Computed values

compound	symmetry	theory	result
K(NH3)2Cl	C2/c	r²SCAN+rVV10	calculated lowest direct bandgap 5.12 eV
triclinic C18H16CdN14O2	P-1, triclinic	r²SCAN+rVV10	density-of-states mass of conduction electrons 8.5 m₀; effective density of states for electrons at T = 300 K 6.3e+20 cm^-3; energy separation between the two lowest conduction bands 0.05 eV; hole mass 7.8 m₀; density-of-states mass md* for holes 7.3 m₀; 300 K effective density of valence-band states NV 5e+20 cm^-3
rhombohedral strontium cerium neptunium nitride (Sr3Ce3NpN8)	R-3m, rhombohedral	r²SCAN	average Bader volume per Sr atom 18.2 Å^3; average Bader volume per Ce atom 17.7 Å^3; average Bader volume per Np atom 14.9 Å^3; average Bader volume per N atom 17.8 Å^3
MnCuAu2	P4/mmm	r²SCAN	ε2 at 0.5 eV excluding the intraband (Drude) term 37; ε2 at 0.75 eV excluding the intraband (Drude) term 28; ε2 at 1 eV excluding the intraband (Drude) term 18; ε2 at 1.25 eV excluding the intraband (Drude) term 10; ε2 at 1.5 eV excluding the intraband (Drude) term 6.5; ε2 at 2 eV excluding the intraband (Drude) term 7.5